Crystal & System & Method & Remark & Result \\
\hline
α-cristobalite SiO2(101) with 4.9 single silanols per nm² & O atom (in C8H24GeO2SbSi2; bonded to C and Ge; accepting an H bond from O; one of 2 alike) of the adsorbed product of the step O-Ge(OMe)3* + Sb(SiMe3)3 → O-Ge(OMe)2(Sb(SiMe3)2)* + SiMe3(OMe) (earlier: Ge(OMe)4 binds at O-H and loses OMe as MeOH), coverage 0.61 per nm² & r2SCAN ΔSCF on r2SCAN+rVV10 geometries & its lab check passed, but had no case like this; the product may have lower forms & initial-state component of the O 1s binding energy shift with respect to the substrate line 0.36 eV \\
bare GaN(10-10) & O atom (in O4Ru; bonded to Ru, and to Ga of the surface) of reacted RuO4 (split into O3Ru (on Ga and N) and O (on Ga)), coverage 1.01 per nm² & r2SCAN ΔSCF on r2SCAN+rVV10 geometries & not checked against measurements; other products may be lower & O 1s CLS in the initial-state approximation, relative to O bonded to Ru in isolated RuO$_{4}$ molecules -1.47 eV \\
SiO$_{2}$ on polar GaN surfaces & O atom (bonded to 1 Si at 1.59 Å and 1 Ga at 1.80 Å with an angle of 126°; 4.1 Å from the defect's centre; 0.9 Å into the amorphous SiO2 from the interface at the Ga face (0001) of GaN) at an N vacancy with added O (charge 0; spin moment 1 μB; 1.4 Å into the GaN from the interface at the Ga face (0001) of GaN) in a stack & PBEsol ΔSCF on HSE06 geometries & atoms' shifts narrowly missed their lab check; one small model of the interface & O 1s ΔBE, initial-state part (with defect minus without, same atom) -1.10 eV; final-state relaxation contribution to the O 1s BE shift vs. the same atom with no defect 0.25 eV \\
(0001)-oriented hexagonal La$_{2}$O$_{3}$ with a hydroxylated surface carrying 10.0 OH sites per nm² & O atom (in AlClHO; bonded to H and Al; accepting an H bond from O) of the adsorbed product of the step O-AlCl2* + H2O → O-AlCl(OH)* + HCl (earlier: AlCl3 monomer binds at O-H and loses Cl as HCl), coverage = 0.83/nm2 & r2SCAN ΔSCF on r2SCAN+rVV10 geometries & its lab check passed, but had no case like this; one of several forms of this termination; the surface is metastable, as it has a lower form; the substrate's O line converged slowly; the product may have lower forms & initial-state component of the O 1s binding energy shift with respect to the substrate line 1.18 eV \\
HfO2 on Si(001) & O atom (bonded to 2 Si at 1.66 to 1.67 Å with an angle of 142°; 1.7 Å from the defect's centre; 0.1 Å into the amorphous HfO2 from the interface) at a Si dangling bond (backed by two Si and one O) (charge 0; spin moment 1 μB; 0.5 Å into the Si from the interface) in a stack & PBEsol ΔSCF on HSE06 geometries & atoms' shifts narrowly missed their lab check; one small model of the interface & O 1s ΔBE, initial-state part (with defect minus without, same atom) 0.07 eV; final-state relaxation contribution to the O 1s BE shift vs. the same atom with no defect -0.16 eV \\
Ir(111) (clean surface) & O atom (in C3NiO3; bonded to C; O-C 1.14 Å) of the adsorbed product of the step Ni(CO)4 → Ni(CO)3* + CO*, coverage = 0.98/nm2 & r2SCAN ΔSCF on r2SCAN+rVV10 geometries & not checked against measurements; the product may have lower forms & O 1s BE shift, initial-state part (adsorbate-free surface WF added, reference: O bonded to C in gas-phase Ni(CO)$_{4}$) 0.36 eV \\
clean wz-ZnO(10$\bar{1}$0) surface & O atom (bonded to Mo, and to Zn of the surface) of intact adsorbed MoO2Cl2, coverage = 0.75/nm2 & r2SCAN ΔSCF on r2SCAN+rVV10 geometries & its lab check passed, but had no case like this; partly dissociated, with a bond stretched by over 18%; at best metastable, as a reacted form is lower & initial-state component of the O 1s binding energy shift with respect to the substrate line 1.01 eV \\
bixbyite indium oxide & (Zn$_{\mathrm{In}}$–Mg$_{\mathrm{In}}$) defect complex, charge 0, on the In site with 6 O at 2.13 to 2.23 Å, atom: O with 1 O at 1.52 Å, 1 Mg at 2.05 Å and 2 In at 2.37 to 2.39 Å, 2.1 Å from the defect & r2SCAN ΔSCF & such values missed their lab check & initial-state component of the oxygen 1s XPS chemical shift, referenced to the defect-free host 1.83 eV \\